First-principles data

crystal	case	method	remark	result
Si(100)-(2×1), with one H on each dimer atom	reaction Si-H* + GeH4 → Si-GeH3* + H2, 1.18 nm² cell, gas at 10 Pa	transition-state theory on ωB97M-V//r2SCAN+rVV10	r2SCAN+rVV10 missed its lab check on sticking probabilities; a lower path may exist; with estimated vibrations	log10 k_fwd (k_fwd in s⁻¹, adsorbed reactant) at 250 °C -14.0
Sn–Re pair (neutral atoms, isolated)	pair energy minus the sum of the isolated-atom energies, lowest state found	scalar-relativistic LDA	not checked against measurements; lacks spin-orbit coupling, which matters here	interatomic potential at 1.1 Å 181.4 eV; interatomic potential at 1.2 Å 117.4 eV; interatomic potential at 1.3 Å 76.20 eV; interatomic potential at 1.4 Å 49.63 eV; interatomic potential at 1.5 Å 31.85 eV; interatomic potential at 1.6 Å 19.90 eV
C–S pair (neutral atoms, isolated)	different orbitals for different spins, lowest state found	scalar-relativistic LDA	unlike r2SCAN's	difference between the numbers of majority- and minority-spin electrons at 0.1 Å 2
amorphous SiO2 with 4.1 OH per nm²	O atom (in C4H11O3Si; bonded to H and Si; donating an H bond to O) of the adsorbed product of the step O-Si(OEt)3* + H2O → O-Si(OH)(OEt)2* + EtOH (earlier: Si(OEt)4 binds at O-H and loses OEt as EtOH), coverage 0.69 per nm²	r2SCAN ΔSCF on r2SCAN+rVV10 geometries	not checked against measurements; one small patch, and a learned potential made the glass; the surface is metastable, as it has a lower form; the product may have lower forms	O 1s chemical shift referenced to the oxygen atom bonded to 2 H in the free H2O molecule -1.92 eV; initial-state component of the O 1s binding energy shift with respect to O coordinated by 2 H atoms in gaseous H2O 0.17 eV; O 1s final-state shift (screening part only) vs. O bonded to 2 H in H2O(g) -2.09 eV